{"compound": "H⁻ production by DEA to gas-phase SnH2(NH2)2 with SnH(NH2)2 as the neutral fragment", "method": "CCSD(T)//ωB97X-D3(BJ)", "remark": "not checked against measurements", "0 K thermochemical limit for the reaction [eV]": 2.36}
{"compound": "electron-impact ion-pair formation from gas-phase Fe(CO)(NO)2 yielding Fe(CO)(NO)⁺ and NO⁻", "method": "ωB97M-V//ωB97X-D3(BJ)", "remark": "not checked against measurements; spin-contaminated; a ground state's spin is unsure", "0 K thermochemical limit for the reaction [eV]": 8.83}
{"compound": "process SnHCl(g) + e⁻ → SnH(g) + Cl⁺(g) + 2e⁻", "method": "CCSD(T)//ωB97X-D3(BJ)", "remark": "not checked against measurements", "0 K thermochemical limit for the reaction [eV]": 16.71}
{"compound": "gas-phase dissociative electron attachment e⁻ + (SiH2O)3 → H5O3Si3 (SMILES O1[SiH]O[SiH2]O[SiH2]1) + H⁻", "system": "parent molecule: cyclotrisiloxane", "method": "B2GP-PLYP-D3(BJ)//ωB97X-D3(BJ)", "remark": "not checked against measurements", "0 K thermochemical limit for the reaction [eV]": 3.43}
{"compound": "polar dissociation of an isolated TeOCl2 molecule to TeCl2⁺ and O⁻ by electron impact", "method": "r2SCAN-D4//ωB97X-D3(BJ)", "remark": "not checked against measurements", "0 K thermochemical limit for the reaction [eV]": 11.11}
{"compound": "gas-phase dissociative ionization e⁻ + NiF(dmap) → Ni(dmap)⁺ + F + 2 e⁻", "system": "dmap: 1-dimethylamino-2-propoxo", "method": "PBE0-D3(BJ)//ωB97X-D3(BJ)", "remark": "not checked against measurements", "0 K thermochemical limit for the reaction [eV]": 11.54}
{"compound": "polar dissociation of an isolated CH3Br molecule to CH2Br⁺ and H⁻ by electron impact", "method": "ωB97M-V//ωB97X-D3(BJ)", "remark": "not checked against measurements", "0 K thermochemical limit for the reaction [eV]": 12.06}
{"compound": "the gas-phase dissociative ionization e⁻ + ClOF → ClF⁺ + O + 2 e⁻", "method": "r2SCAN-D4//ωB97X-D3(BJ)", "remark": "not checked against measurements", "0 K thermochemical limit for the reaction [eV]": 14.44}
{"compound": "electron-impact ion-pair formation from gas-phase Te(SH) giving Te⁺ + SH⁻", "method": "CCSD(T)//ωB97X-D3(BJ)", "remark": "not checked against measurements", "0 K thermochemical limit for the reaction [eV]": 8.79}
{"compound": "gas-phase dissociative electron attachment e⁻ + GeMe3(OPh) → GeMe2(OPh) + CH3⁻", "method": "B2GP-PLYP-D3(BJ)//ωB97X-D3(BJ)", "remark": "not checked against measurements", "0 K thermochemical limit for the reaction [eV]": 3.42}
{"compound": "Sb⁻ production from gas-phase SbCl by electron attachment with Cl atom loss", "method": "r2SCAN-D4//ωB97X-D3(BJ)", "remark": "not checked against measurements", "0 K thermochemical limit for the reaction [eV]": 2.14}
{"compound": "gas-phase dissociative ionization e⁻ + Sn(NMe2)4 → Sn(NMe2)3 + NMe2⁺ + 2 e⁻", "method": "B2GP-PLYP-D3(BJ)//ωB97X-D3(BJ)", "remark": "not checked against measurements; a ground state's spin is unsure; the ion is taken intact, though it has a lower isomer", "0 K thermochemical limit for the reaction [eV]": 11.21}